Computed values

ordered CaSe₀.₅S₀.₅ [R3̄m, #166]
functional: DFT-LDA
volume: 23.2 Å3/atom